Calculations on the (101) MnFe surface (space group P4/mmm) (slab thickness = 7.9 Å) with MEAM (force field) yield a surface formation energy of 1.65 J/m2.